Calculated properties

Calculations on ZrRh$_5$As (#123) with DFT-r2SCAN yield an unscreened plasma frequency of 4.67 eV, a r.m.s. Fermi speed of 4.51 ×10⁵ m/s, a ρ$_{0λ}$ product of 11.6 ×10⁻¹⁶ Ω m², a minimum unscreened plasma frequency of 4.45 eV, a plasma frequency along the direction where it is highest of 5.08 eV and a product of resistivity and electron mean free path along the most favourable axis of 9.82 ×10⁻¹⁶ Ω m².
With DFT-r2SCAN, we obtain for NiCo$_4$S$_8$ (#216) an unscreened plasma frequency of 1.96 eV, a r.m.s. Fermi speed of 2.37 ×10⁵ m/s and a ρ$_{0λ}$ product of 33.0 ×10⁻¹⁶ Ω m².
Calculations on Mn$_2$Fe$_4$GeSi (#115) with DFT-r2SCAN yield an unscreened plasma frequency of 4.88 eV, a r.m.s. Fermi speed of 4.21 ×10⁵ m/s, a ρ$_{0λ}$ product of 10.6 ×10⁻¹⁶ Ω m², a minimum unscreened plasma frequency of 4.63 eV, a plasma frequency along the direction where it is highest of 5.35 eV and a product of resistivity and electron mean free path along the most favourable axis of 10.5 ×10⁻¹⁶ Ω m².
With DFT-r2SCAN, we obtain for ZrMoGa (Imma) an unscreened plasma frequency of 4.32 eV, a r.m.s. Fermi speed of 4.19 ×10⁵ m/s, a ρ$_{0λ}$ product of 11.9 ×10⁻¹⁶ Ω m², a minimum unscreened plasma frequency of 4.04 eV, a plasma frequency along the direction where it is highest of 4.54 eV and a product of resistivity and electron mean free path along the most favourable axis of 10.8 ×10⁻¹⁶ Ω m².